formula & symmetry & system & theory & result & measured \\
\hline
rhombohedral Sb & - & - & PET-MAD-S 1.6 (machine-learned potential) & lowest q = 0 optical phonon frequency ν$_{opt}$ (minus sign if imaginary) 118.9 cm⁻¹ & - \\
SnSiSe$_4$ & C2, #5 & - & MACE-MPA-0 (machine-learned potential) & lowest q = 0 optical phonon frequency ν$_{opt}$ (minus sign if imaginary) -34.06 cm⁻¹ & - \\
rock-salt PbSe & Fm-3m & -1% biaxial strain in the (111) plane & PET-OMAD-S (machine-learned potential) & lowest q = 0 optical phonon frequency ν$_{opt}$ (minus sign if imaginary) 47.42 cm⁻¹ & - \\
InBN$_2$ & R3m, #160 & at 8 GPa & PET-OMat-S (machine-learned potential) & lowest q = 0 optical phonon frequency ν$_{opt}$ (minus sign if imaginary) 185.4 cm⁻¹ & - \\
GaAs & - & +1.6% uniaxial strain along [110] & rSCAN & lowest q = 0 optical phonon frequency ν$_{opt}$ (minus sign if imaginary) 265.9 cm⁻¹ & - \\
MoSSe & P3m1, #156 & - & rVV10 & lowest q = 0 optical phonon frequency ν$_{opt}$ (minus sign if imaginary) 135.1 cm⁻¹ & - \\
wurtzite InSb & - & +0.75% uniaxial strain along [1-100] & r²SCAN & lowest q = 0 optical phonon frequency ν$_{opt}$ (minus sign if imaginary) 32.09 cm⁻¹ & - \\
ZrO$_2$ & P4$_2$/nmc, #137 & - & GGA-PBE & lowest q = 0 optical phonon frequency ν$_{opt}$ (minus sign if imaginary) 72.83 cm⁻¹; average ε$_∞$ 5.470; directionally averaged long-wavelength refractive index 2.339; birefringence (n$_e$ − n$_o$) -0.160 & electronic permittivity 4.9 (tetragonal, orientation average); ZrO2 (baddeleyite, P21/c): size of the birefringence 0.07 (greatest minus least index); ZrO2 (tetragonal, P42/nmc): refractive index 2.05 (film, visible region, approximate) \\
Hf2Zr3O10 & R-3m & - & SevenNet-l3i5 (machine-learned potential) & lowest q = 0 optical phonon frequency ν$_{opt}$ (minus sign if imaginary) 61.89 cm⁻¹ & - \\
Nowotny–Juza ZnLiN & - & - & LDA & lowest q = 0 optical phonon frequency ν$_{opt}$ (minus sign if imaginary) 356.8 cm⁻¹ & - \\
Al$_2$GaScN$_4$ & P$\bar{4}$2m, #111 & at 10 GPa & GGA-PBEsol & lowest q = 0 optical phonon frequency ν$_{opt}$ (minus sign if imaginary) 205.6 cm⁻¹; average ε$_∞$ 5.621 & - \\
Cu2NF & P-4m2 & - & PET-MAD-S 1.6 (machine-learned potential) & lowest q = 0 optical phonon frequency ν$_{opt}$ (minus sign if imaginary) 53.27 cm⁻¹ & - \\
V$_2$Ni & Fm$\bar{3}$m, #225 & - & r²SCAN & lowest q = 0 optical phonon frequency ν$_{opt}$ (minus sign if imaginary) 222.5 cm⁻¹ & - \\
KBiO2 & R-3m & - & LDA & lowest q = 0 optical phonon frequency ν$_{opt}$ (minus sign if imaginary) 80.86 cm⁻¹ & - \\
AuNi$_7$ & P4/mmm, #123 & - & SevenNet-l3i5 (machine-learned potential) & lowest q = 0 optical phonon frequency ν$_{opt}$ (minus sign if imaginary) 104.3 cm⁻¹ & - \\
Pb2AlTaO6 & P4/mmm & - & LDA & lowest q = 0 optical phonon frequency ν$_{opt}$ (minus sign if imaginary) 19.07 cm⁻¹ & - \\
alpha-BeSO$_4$ & - & - & GGA-PBEsol & lowest q = 0 optical phonon frequency ν$_{opt}$ (minus sign if imaginary) 169.0 cm⁻¹ & - \\
Sr & P6$_3$/mmc, #194 & - & GGA-PBEsol & lowest q = 0 optical phonon frequency ν$_{opt}$ (minus sign if imaginary) 29.05 cm⁻¹ & - \\
Zr$_3$Hf$_2$Ti$_3$Si$_8$ & Pmm2, #25 & - & PET-OMat-S (machine-learned potential) & lowest q = 0 optical phonon frequency ν$_{opt}$ (minus sign if imaginary) -85.03 cm⁻¹ & - \\
MoAs & I41md & - & rev-vdW-DF2 & lowest q = 0 optical phonon frequency ν$_{opt}$ (minus sign if imaginary) 119.8 cm⁻¹ & - \\
AlBAs$_2$ & R3m, #160 & - & r²SCAN & lowest q = 0 optical phonon frequency ν$_{opt}$ (minus sign if imaginary) 96.21 cm⁻¹ & - \\
ZnCdSeTe & R3m, #160 & -0.8% biaxial strain in the (0001) plane & PET-MAD-S 1.6 (machine-learned potential) & lowest q = 0 optical phonon frequency ν$_{opt}$ (minus sign if imaginary) 41.57 cm⁻¹ & - \\
hexagonal TiBaO$_3$ & - & +1% uniaxial strain along [1-100] & PET-MAD-S 1.6 (machine-learned potential) & lowest q = 0 optical phonon frequency ν$_{opt}$ (minus sign if imaginary) -139.5 cm⁻¹ & - \\
cubic perovskite CaCsF$_3$ & Pm$\bar{3}$m, #221 & - & GGA-PBEsol & lowest q = 0 optical phonon frequency ν$_{opt}$ (minus sign if imaginary) 85.88 cm⁻¹ & - \\